Simulation summary

DFT (PBEsol) run on MgZn3O4(11-20) surface (space group P3m1), film thickness 8.1 Å finished: average nearest-neighbor distance = 1.920 Å, distance between the top and bottom atomic planes of the slab = 6.551 Å, separation of the closest pair of atoms = 1.855 Å
DFT (PBE) run on Ni5Li4Ga(110) surface (space group P4/m), film thickness 13.2 Å finished: surface energy = 1.22 J m⁻²
DFT (PBE) run on MoReS2Te2 (space group Imm2), Sb_{S} defect (next to 2 Mo and 1 Re), with 25% antimony finished: DOS within ~0.4 eV of E_F = 0.510 states/eV per atom
DFT (PBE) run on Pb3Se2Te(010) surface (space group C2/m), film thickness 13.4 Å finished: surface energy = 0.25 J m⁻²
r²SCAN+SOC run on Ni3In2Bi2(001) surface (space group C2/m), film thickness 10.5 Å finished: electron work function = 3.92 eV
DFT (r2SCAN) run on LuAlO3 (space group R3c) (remark: doubtful: it includes the strain energy of another functional's geometry) finished: enthalpy of formation = -3.53 eV atom⁻¹
DFT (PBEsol) run on VTaO4(010) surface (space group Cmmm), film thickness 6.7 Å finished: electron work function = 4.49 eV
PBE+SOC run on MgAg2 (space group Immm), (001) surface, 4.4 Å film (remark: doubtful: it includes the strain energy of another functional's geometry) finished: surface energy = 1.08 J m⁻²